DFT results

InGaZnO₄ in the amorphous state, Ga atom (bonded to 4 O; to 5 O without the defect; 1.09 Å from the defect) at an O vacancy (charge 0; the missing O was bonded to 2 Ga and 1 Zn; nearest metals Ga at 1.1 Å, Zn at 2.1 Å, Ga at 2.8 Å, Ga at 3.0 Å and Ga at 3.2 Å)
functional: DFT-r2SCAN
remark: such values missed their lab check; a learned potential made the glass; the sign means little, as η is near 1
C_Q(⁷¹Ga): -21.7 MHz
asymmetry parameter of the nuclear quadrupole interaction: 0.96